Computed values

monoclinic LiNbO3 (C2/m); r²SCAN shifted to the HSE06 gap; photon energy hν at the 1 per micron onset of direct absorption 5.29 eV; theoretical E_onset − Eg 0.13 eV; photon energy hν at the 10 per micron onset of direct absorption 5.49 eV; direct-transition absorption coefficient α(589 nm) 0.00 per μm; η_max of an ideal 0.5 μm thick solar cell (direct transitions only) 0.0 %